Q: What does HSE06 on r2SCAN+rVV10 geometries give for P42/nmc tetragonal ZrO$_{2}$ containing 6.25% gadolinium and 6.25% tantalum on the metal sites (0 GPa, Zr$_{28}$Gd$_{2}$Ta$_{2}$O$_{64}$ quasirandom supercell, single configuration) (remark: the same calculation in r2SCAN+rVV10 missed its lab check)?
A: The ΔE vs. Pca2_1 is 18.2 meV per formula unit.

Q: What does HSE06 on r2SCAN+rVV10 geometries give for non-polar orthorhombic (Pbcn) HfO2 with Si on 6.25% of the cation sites, with the dopants filling adjacent cation planes in turn, normal to the polar phase's c axis (stress-free, Hf30Si2O64 cell) (remark: not checked against measurements)?
A: The ΔE vs. Pca2_1 is -11.8 meV per formula unit.